Computed values

rVV10 run on orthorhombic MnOBr (space group Pmmn) (remark: without LO-TO splitting) finished: highest Γ-point phonon frequency = 589 1/cm
AM05 run on orthorhombic mercury zinc telluride (HgZn2Te3) (space group Imm2) (remark: without LO-TO splitting) finished: highest Γ-point phonon frequency = 180 1/cm
DFT (PBEsol) run on tetragonal C4H12Cl2CoN20 (space group P4nc), pressurized to 4 GPa (remark: without LO-TO splitting) finished: highest Γ-point phonon frequency = 3431 1/cm
MACE-MPA-0 (machine-learned potential) run on tetragonal Co-Pd-Zn compound CoPd2Zn (space group P4mm) (remark: without LO-TO splitting) finished: highest Γ-point phonon frequency = 215 1/cm
MEAM (force field) run on tetragonal Mn-Fe-Ni compound MnFe3Ni12 (space group P4/mmm) (remark: without LO-TO splitting) finished: highest Γ-point phonon frequency = 307 1/cm
PET-OMAD-S (machine-learned potential) run on Hf2CdC (space group Cmcm) (remark: without LO-TO splitting) finished: highest Γ-point phonon frequency = 606 1/cm
MACE-MPA-0 (machine-learned potential) run on tetragonal Mg-Hf-Al compound Mg2HfAl (space group P4/mmm) (remark: without LO-TO splitting) finished: highest Γ-point phonon frequency = 276 1/cm
PET-OMat-S (machine-learned potential) run on rhombohedral lithium magnesium cadmium nitride (Li2MgCdN2) (space group R3m) (remark: without LO-TO splitting) finished: highest Γ-point phonon frequency = 520 1/cm